First-principles data

SrAs₂O₆ (P3̄1m), interstitial O, at the allowed chemical potentials that minimize its formation energy by r2SCAN with HSE06 band edges => defect formation energy ΔHD,q (q = +2, EF = EV) 0.12 eV, defect formation energy ΔHD,q (q = +1, EF = EV) 1.19 eV, defect formation energy ΔHD,q (q = 0, EF = EV) 2.92 eV, defect formation energy ΔHD,q (q = -2, EF = EV) 11.64 eV
Sm₃Au₃Bi₄ (I4̄3d), Te substituting for Bi, at the allowed chemical potentials that minimize its formation energy by r2SCAN+rVV10 with HSE06 band edges => defect formation energy ΔHD,q (q = +1, EF = EV) 0.24 eV, defect formation energy ΔHD,q (q = 0, EF = EV) 1.01 eV